DFT results

Q: What does r2SCAN meta-GGA give for orthorhombic Al₅BaPd₂ (100) in Immm, orthorhombic (10.4 Å thick layer)?
A: The density of states within about 0.2 eV of the Fermi level is 0.540 states/eV per atom.

Task: estimate the r2SCAN meta-GGA result for Br substituting for N in c-Zr3N4 in I-43d (1 in 16).
Answer: substitution energy 5.4 eV

Task: estimate the HSEsol result for cubic tantalum (001) in Im-3m, cubic (11.5 Å thick layer) (remark: doubtful: it includes the strain energy of another functional's geometry).
Answer: surface energy 2.8 J/m2
Measurements on Ta (Im-3m) find a mean surface energy of 2.5 J/m² (solid-vapor, at the melting point).

Q: What does vdW-DF give for a selenium dopant on a nitrogen site (Se_N) in tetragonal MoNTa in P4/nmm, tetragonal (25% Se doping)?
A: The density of states within about 0.4 eV of the Fermi level is 0.332 states/eV per atom.